{"formula": "YKAs2O7", "sg": "C2", "xc": "r2SCAN", "energy spacing of the two uppermost valence bands [eV]": 0.01}
{"formula": "lithium terbium scandium selenide (Li3TbSc2Se6)", "sg": "C2/m", "xc": "r2SCAN", "energy spacing of the two uppermost valence bands [eV]": 0.00}
{"formula": "bismuth palladium oxide (Bi2PdO4)", "sg": "P4/ncc", "xc": "r2SCAN", "energy spacing of the two uppermost valence bands [eV]": 0.00}
{"formula": "Sr2BrCl3", "sg": "Amm2", "xc": "r²SCAN+rVV10", "energy spacing of the two uppermost valence bands [eV]": 0.32}
{"formula": "K4NdDy3Te8", "sg": "R-3m", "xc": "r²SCAN+rVV10", "energy spacing of the two uppermost valence bands [eV]": 0.00}
{"formula": "C16H18N2Zn", "sg": "P-1", "xc": "r²SCAN+rVV10", "energy spacing of the two uppermost valence bands [eV]": 0.06}
{"formula": "C17H15NO5", "sg": "P-1", "xc": "r²SCAN+rVV10", "energy spacing of the two uppermost valence bands [eV]": 0.16}
{"formula": "C5H6FN3O3", "sg": "P21/m", "xc": "r²SCAN+rVV10", "energy spacing of the two uppermost valence bands [eV]": 0.17}
{"formula": "rubidium sodium hafnium sulfide (RbNaHfS3)", "sg": "C2/c", "xc": "r²SCAN+rVV10", "energy spacing of the two uppermost valence bands [eV]": 0.06}
{"formula": "francium protactinium chloride (FrPaCl6)", "sg": "R-3m", "xc": "r²SCAN+rVV10", "energy spacing of the two uppermost valence bands [eV]": 0.00}
{"formula": "Na2TlBiSe4", "sg": "P2/m", "xc": "r²SCAN+rVV10", "energy spacing of the two uppermost valence bands [eV]": 0.32}
{"formula": "lithium thallium strontium bromide (LiTlSr2Br6)", "sg": "R3", "xc": "r²SCAN+rVV10", "energy spacing of the two uppermost valence bands [eV]": 0.70}
{"formula": "ZrCu2TeSeS", "sg": "C2/m", "xc": "r2SCAN", "energy spacing of the two uppermost valence bands [eV]": 0.57}
{"formula": "bismuth mercury fluoride (BiHgF5)", "sg": "C2/c", "xc": "r2SCAN", "energy spacing of the two uppermost valence bands [eV]": 0.12}
{"formula": "C14H6CuN7", "sg": "C2221", "xc": "r²SCAN+rVV10", "energy spacing of the two uppermost valence bands [eV]": 0.00}
{"formula": "thallium indium tin bromide (TlInSn2Br6)", "sg": "R3", "xc": "r²SCAN+rVV10", "energy spacing of the two uppermost valence bands [eV]": 0.21}
{"formula": "cesium cadmium fluoride (Cs6CdF8)", "sg": "R-3", "xc": "r2SCAN", "energy spacing of the two uppermost valence bands [eV]": 0.00}
{"formula": "thallium scandium zirconium selenide (Tl2Sc2ZrSe6)", "sg": "C2/m", "xc": "r²SCAN+rVV10", "energy spacing of the two uppermost valence bands [eV]": 0.39}
{"formula": "CsRb2CdH5", "sg": "I4/mcm", "xc": "r2SCAN", "energy spacing of the two uppermost valence bands [eV]": 0.88}
{"formula": "hexagonal Bi2Ge2Te5", "xc": "r²SCAN+rVV10", "energy spacing of the two uppermost valence bands [eV]": 0.19}
{"formula": "NaCa4(BO3)3", "sg": "Ama2", "xc": "r2SCAN", "energy spacing of the two uppermost valence bands [eV]": 0.01}
{"formula": "Cs3HBr2", "sg": "P-3m1", "xc": "r²SCAN+rVV10", "energy spacing of the two uppermost valence bands [eV]": 1.69}
{"formula": "C24H30S2Se4", "sg": "P-1", "xc": "r²SCAN+rVV10", "energy spacing of the two uppermost valence bands [eV]": 1.16}
{"formula": "Y3Se4O12F", "sg": "P63", "xc": "r2SCAN", "energy spacing of the two uppermost valence bands [eV]": 0.00}
{"formula": "calcium zinc antimonide (Ca2Zn2Sb3)", "sg": "C2/m", "xc": "r²SCAN+rVV10", "energy spacing of the two uppermost valence bands [eV]": 0.18}
{"formula": "CaZnOSe", "sg": "Pnma", "xc": "r2SCAN", "energy spacing of the two uppermost valence bands [eV]": 0.07}
{"formula": "Zn3AsP", "sg": "P21/m", "xc": "r2SCAN", "energy spacing of the two uppermost valence bands [eV]": 0.30}
{"formula": "sodium hafnium oxide (Na4HfO4)", "sg": "P-1", "xc": "r2SCAN", "energy spacing of the two uppermost valence bands [eV]": 0.00}
{"formula": "K2[B(OH)3](C2O4)", "sg": "Pnma", "xc": "r²SCAN+rVV10", "energy spacing of the two uppermost valence bands [eV]": 0.00}
{"formula": "lithium thallium thorium sulfide (Li2Tl2ThS4)", "sg": "C2/m", "xc": "r2SCAN", "energy spacing of the two uppermost valence bands [eV]": 0.40}
{"formula": "Zr6AsCl15", "sg": "Im-3m", "xc": "r2SCAN", "energy spacing of the two uppermost valence bands [eV]": 0.00}
{"formula": "Ba3GeO", "sg": "Pnma", "xc": "r²SCAN+rVV10", "energy spacing of the two uppermost valence bands [eV]": 0.00}